* Ba₄Y₃F₁₇ (space group P1, no. 1): r²SCAN density 5.27 g/cm³, energy above competing phases -15 meV/atom, cohesive energy 5.85 eV/atom
* LaSF (space group P4/nmm): r2SCAN+rVV10 density 5.57 g/cm³, energy above competing phases -49 meV/atom, cohesive energy 6.23 eV/atom; vs measured: density 5.581 g/cm³ (tetragonal PbFCl type, X-ray density)